First-principles data

compound; symmetry; theory; remark; enthalpy of formation [eV per atom]
Ga4Pt2ZrHf; No. 38; rev-vdW-DF2; doubtful: it includes the strain energy of another functional's geometry; -0.8
Ca2Cd2SiGe; Imma; AM05; doubtful: it includes the strain energy of another functional's geometry; -0.4
AgLaO2; No. 194; DFT (LDA); doubtful: it includes the strain energy of another functional's geometry; -2.4
W5TiTa4; No. 123; AM05; doubtful: it includes the strain energy of another functional's geometry; -0.1